First-principles data

Task: estimate the r2SCAN ΔSCF on r2SCAN+rVV10 geometries result for a C atom (in CH3; bonded to 3 H, and to Si of the surface) of reacted AlMe2(OiPr) (split into C4H10AlO (on O) and CH3 (on Si)) on a-SiO2 (4.1 OH/nm²) (0.69 nm⁻² coverage) (remark: not checked against measurements; one small patch, and a learned potential made the glass; the surface is metastable, as it has a lower form; other products may be lower).
Answer: C 1s core-level shift with respect to C bound to 3 H and Al in gaseous dimethylaluminum isopropoxide 0.63 eV, initial-state part of the C 1s shift (relative to C bonded to 3 H and Al in gaseous AlMe2(OiPr)) 1.70 eV and final-state (screening) part of the C 1s shift (relative to C bonded to 3 H and Al in gaseous AlMe2(OiPr)) -1.07 eV